amorphous MoO3 with 4.1 OH per nm² (a model of molybdenum's native oxide), tetrakis(dimethylamido)hafnium adsorbed on a full inhibitor layer of (dimethylamino)trimethylsilane (bound by SiMe3(NMe2) + H* → SiC3H9* + C2H7N; 2.7 per nm²), less one molecule per cell,, 1.46 nm² cell, gas at 10 Pa / transition-state theory on rev-vdW-DF2//r2SCAN+rVV10 (remark: not checked against measurements; one patch of a glass that a learned potential made; with estimated vibrations) / log10 of the equilibrium fractional coverage by the intact molecule, ignoring reactions (250 °C): -5.9
gas-phase ion-pair formation e⁻ + AlH2(nPr) → AlH2⁻ + nPr⁺ (rearranged) + e⁻ / ωB97M-V//ωB97X-D3(BJ) (remark: not checked against measurements) / thermochemical threshold energy at 0 K: 9.33 eV